## Au2 Cd1 Ge1 S2 Se2 (space group C2, no. 5)
r²SCAN results
remark: without LO-TO splitting
ω_max(Γ): 364 1/cm

## intermetallic MgY2Ag (space group Fm-3m, no. 225)
AM05 results
DOS within ~0.2 eV of EF: 1.214 states/eV per atom
Fermi velocity averaged over the Fermi surface: 2.452 10⁵ m/s

## zinc molybdate (space group P21/c, no. 14), biaxially strained by -0.5% in the (001) plane
r²SCAN results
strain energy per atom: 0.050 meV per atom
average in-plane normal stress (+ tensile, − compressive): -0.060 GPa

## Br4 Ca1 Cl2 Mn1 (space group C2, no. 5)
r²SCAN+rVV10 results
formation energy: -1.63 eV per atom

## cadmium metaborate (space group Cccm, no. 66)
PBEsol0+SOC results
computed min. direct gap: 5.562 eV

## rock-salt BaO (space group Fm-3m)
TASK results
computed Eg: 3.34 eV
experiment: band gap = 4.2 eV (single crystal)

## Te4O4SeS3 (space group Cm)
HSE06+D3(BJ) results
directionally averaged hole effective mass (harmonic mean): 0.540 m₀
highest phonon frequency at q = 0 for the cell used in the calculation: 653.1 1/cm
mixing energy relative to TeOSe and TeOS in the P21/m structure: 1.492 meV per atom

## In1 O1 P1 S3 (space group P1, no. 1)
LDA results
formation energy: -0.90 eV per atom

## Be1 Se3 Te1 Zn3 (space group P3m1, no. 156)
MN15-L results
computed Eg: 1.44 eV

## Au3Ge (space group Pm-3m)
r²SCAN results
DOS within ~0.2 eV of EF: 0.279 states/eV per atom

## intermetallic ZrAu2Zn (space group P4/mmm, no. 123)
PBEsol results
K0: 144 GPa

## NaBaLaBr6 (sodium barium lanthanum bromide) (space group P3, no. 143)
r²SCAN results
lowest optical phonon frequency at Γ (imaginary shown as negative): 54.52 1/cm
ε∞ (isotropic average): 3.662
static refractive index n(0) averaged over directions: 1.914
signed birefringence (nε − nω): 0.044